First-principles data

1. *CH₃CCHC → *CH₂CCHC + *H over Ru(101̄5): optB88-vdW//rev-vdW-DF2 (remark: the same calculation in rev-vdW-DF2 missed its lab check) activation energy from the adsorbed reactant 0.55 eV
2. CH₃CHCH* → CH₃CCH* + H* on the N-terminated ε-TaN(101̄1) surface: RPBE//rev-vdW-DF2 activation energy from the adsorbed reactant 0.29 eV
3. CH₃CH₂CH₂* → CH₃CHCH₂* + H* on Al/Co-terminated CoAl(110): r2SCAN+rVV10//rev-vdW-DF2 (remark: the same calculation in rev-vdW-DF2 missed its lab check; the slab's lower magnetic state isn't used) activation energy from the adsorbed reactant 0.06 eV
4. dissociation step *CCHCHCHC → *CHCHC + *CHC on the (211) facet of Rh: rev-vdW-DF2 (remark: this method missed its lab check) activation energy from the adsorbed reactant 1.17 eV
5. reaction Mo(cyclo[C(CH2CH2)CHCHCHCH])(EtCp)* → Mo(EtCp)* + cyclo[C(CH2CH2)CHCHCHCH]* on Mo(110): r2SCAN+rVV10//rev-vdW-DF2 (remark: the same calculation in rev-vdW-DF2 missed its lab check) activation energy from the adsorbed reactant 0.70 eV
6. the reaction OC(O)C(O)O* → 2 CO2* on Cu(111): rev-vdW-DF2 (remark: this method missed its lab check) activation energy from the adsorbed reactant 0.74 eV
7. surface reaction SiO(ads) → O(ads) + Si(ads) on Al/Sc-terminated Al₃Sc(111): r2SCAN+rVV10//rev-vdW-DF2 (remark: the same calculation in rev-vdW-DF2 missed its lab check) activation energy from the adsorbed reactant 0.16 eV, transition-state energy relative to the gas-phase reactant -2.81 eV
8. the reaction Si2H6* → 2 SiH3* on Si-terminated CoSi2(111) precovered with 1.8 PF3 per nm², 1.12 nm² cell: r2SCAN+rVV10//rev-vdW-DF2 (remark: the same calculation in rev-vdW-DF2 missed its lab check on clean surfaces' barriers) activation energy from the adsorbed reactant 0.78 eV, reverse Ea relative to isolated adsorbed products 2.51 eV, transition-state energy relative to the gas-phase reactant 0.37 eV, change in transition-state energy from the clean surface, with both energies relative to the gas -0.01 eV
9. *CH₃C(CH₂)CH₃ → *CH₃C(CH)CH₃ + *H over W(110): optB88-vdW//rev-vdW-DF2 (remark: the same calculation in rev-vdW-DF2 missed its lab check) activation energy from the adsorbed reactant 0.47 eV, transition-state energy relative to the gas-phase reactant -1.11 eV
10. Al(C₂H₅)Cl₂(ads) → AlCl₂(ads) + C₂H₅(ads) on Al₃Ta(110) with Al termination: rev-vdW-DF2 (remark: this method missed its lab check; the saddle is mainly another motion than the bond's breaking) activation energy from the adsorbed reactant 0.66 eV, transition-state energy relative to the gas-phase reactant -1.41 eV
11. the reaction CHCHCHCHC(CH)O* → CHCHCHCHC(C)O* + H* on Ir(211): r2SCAN+rVV10//rev-vdW-DF2 (remark: the same calculation in rev-vdW-DF2 missed its lab check) activation energy from the adsorbed reactant 1.07 eV
12. reaction NH* → H* + N* on N/Ti-terminated TiN(100): RPBE//rev-vdW-DF2 activation energy from the adsorbed reactant 2.58 eV
13. Ni(CH₃N(CH₃)CH₂CHN(CH₃)CH₃)Cl₂* → NiCl₂* + CH₃N(CH₃)CH₂CHN(CH₃)CH₃* on the Al/Ni-terminated NiAl(110) surface: rev-vdW-DF2 (remark: this method missed its lab check; the barrier may be far too high, as the path may not begin at the reactant's lowest pose) activation energy from the adsorbed reactant 1.19 eV
14. dissociation of adsorbed SiBr₃N(CH₃)₂ into adsorbed SiBr₂N(CH₃)₂ and adsorbed Br on the Si-terminated (021) surface of C49-TiSi₂ (indexed with a < c < b): optB88-vdW//rev-vdW-DF2 (remark: the same calculation in rev-vdW-DF2 missed its lab check) activation energy from the adsorbed reactant 0.39 eV, transition-state energy relative to the gas-phase reactant -0.49 eV
15. the reaction Ni(Me-amd)2* → Ni(Me-amd)* + Me-amd* on Ni-terminated δ-Ni2Si(100) (axes b < a < c) precovered with 6.4 CH3 per nm², 1.57 nm² cell, Me-amd: N,N'-dimethylacetamidinate: RPBE//rev-vdW-DF2 (remark: the surface itself rearranges; the layer rearranges into a higher form than its reference, and a lower one may exist; the barrier may be too high, as the path starts above the reactants' lowest state; the saddle has no imaginary mode on a rigid slab; DFT didn't follow the whole path; the saddle is mainly another motion than the bond's breaking; the reactant is unbound in this method, so this means little) activation energy from the adsorbed reactant 0.85 eV
16. *SiHCl → *SiCl + *H over Ni(111): rev-vdW-DF2 (remark: this method missed its lab check; the saddle is mainly another motion than the bond's breaking) activation energy from the adsorbed reactant 0.08 eV
17. reaction H2* → 2 H* on Al-terminated RuAl(100) precovered with 1.9 tmm per nm², 1.07 nm² cell, tmm: trimethylenemethane: rev-vdW-DF2 (remark: this method missed its lab check on clean surfaces' barriers) activation energy from the adsorbed reactant 0.79 eV, reverse Ea relative to isolated adsorbed products 1.08 eV, transition-state energy relative to the gas-phase reactant 0.72 eV, change in transition-state energy from the clean surface, with both energies relative to the gas -0.09 eV
18. the reaction CH3CCH2* → CH2CCH2* + H* on Al/Ir-terminated IrAl(110): rev-vdW-DF2 (remark: this method missed its lab check) activation energy from the adsorbed reactant 0.71 eV
19. dissociation of adsorbed CH₃CH₂CH₂CH₃ into adsorbed CH₃CH₂CH₂CH₂ and H on Ni/Si-terminated NiSi(010) (b < a < c setting): r2SCAN+rVV10//rev-vdW-DF2 (remark: the same calculation in rev-vdW-DF2 missed its lab check) activation energy from the adsorbed reactant 1.17 eV, transition-state energy relative to the gas-phase reactant 0.72 eV
20. reaction Nb(CH3NCH2)(N(CH3)2)* → Nb(N(CH3)2)* + CH3NCH2* on Si-terminated NbSi2(10-12): rev-vdW-DF2 (remark: this method missed its lab check; the saddle has no imaginary mode on a rigid slab) activation energy from the adsorbed reactant 1.19 eV
21. the reaction Al(CH3CH(CH2)CH3)Cl* → AlCl* + CH3CH(CH2)CH3* on Al-terminated θ-CuAl2(001): optB88-vdW//rev-vdW-DF2 (remark: the same calculation in rev-vdW-DF2 missed its lab check) activation energy from the adsorbed reactant 0.62 eV
22. dissociation of adsorbed CH₂C(C)CH₂ into CH₂C(C)CH* and H* on Si-terminated t-MoSi₂(112) (tetragonal): r2SCAN+rVV10//rev-vdW-DF2 (remark: the same calculation in rev-vdW-DF2 missed its lab check; the surface itself rearranges) activation energy from the adsorbed reactant 1.20 eV
23. Al(CH₃)Cl₂(ads) → AlCl₂(ads) + CH₃(ads) on Al₃Ti(110) with Al termination: optB88-vdW//rev-vdW-DF2 (remark: the same calculation in rev-vdW-DF2 missed its lab check; the top lies below the separated reactants or products) activation energy from the adsorbed reactant 0.36 eV, transition-state energy relative to the gas-phase reactant -1.40 eV
24. surface reaction MoO(NH)(OH)Cl(ads) → MoO(OH)Cl(ads) + NH(ads) on Mo/N-terminated β-Mo₂N(001): r2SCAN+rVV10//rev-vdW-DF2 (remark: the same calculation in rev-vdW-DF2 missed its lab check) activation energy from the adsorbed reactant 1.49 eV
25. reaction Ti(N(CH3)2)4* → Ti(CH3NCH2)(N(CH3)2)3* + H* on Al-terminated γ-TiAl(110): r2SCAN+rVV10//rev-vdW-DF2 (remark: the same calculation in rev-vdW-DF2 missed its lab check; DFT didn't follow the whole path; the slab's lower magnetic state isn't used) activation energy from the adsorbed reactant 1.25 eV, transition-state energy relative to the gas-phase reactant -0.51 eV
26. the reaction CCN* → C2* + N* on Si-terminated NiSi2(111): RPBE//rev-vdW-DF2 (remark: the surface itself rearranges; a much lower path may exist) activation energy from the adsorbed reactant 2.23 eV
27. reaction Ir(Me-amd)(CO)2* → Ir(Me-amd)(CO)* + CO* on Si-terminated IrSi(011) (axes b < a < c), Me-amd: N,N'-dimethylacetamidinate: optB88-vdW//rev-vdW-DF2 (remark: the same calculation in rev-vdW-DF2 missed its lab check) activation energy from the adsorbed reactant 0.53 eV, transition-state energy relative to the gas-phase reactant -2.90 eV
28. *CH₃CH₂CH₃ → *CH₃CH₂CH₂ + *H on TaSi₂(101̄2) (Si-terminated): r2SCAN+rVV10//rev-vdW-DF2 (remark: the same calculation in rev-vdW-DF2 missed its lab check) activation energy from the adsorbed reactant 1.26 eV, transition-state energy relative to the gas-phase reactant 0.93 eV
29. the reaction SiFCH3* → CH3* + SiF* on Si-terminated PtSi(011) (axes b < a < c): r2SCAN+rVV10//rev-vdW-DF2 (remark: the same calculation in rev-vdW-DF2 missed its lab check) activation energy from the adsorbed reactant 1.08 eV
30. the reaction CH3C* → CH2C* + H* on Co/Si-terminated CoSi(100): optB88-vdW//rev-vdW-DF2 (remark: the same calculation in rev-vdW-DF2 missed its lab check) activation energy from the adsorbed reactant 0.76 eV
31. reaction Rh(cyclo[CCHCHCHCH])(CO)2* → Rh(CO)2* + cyclo[CCHCHCHCH]* on Si-terminated MnP-type RhSi(011) (axes b < a < c): rev-vdW-DF2 (remark: this method missed its lab check) activation energy from the adsorbed reactant 0.59 eV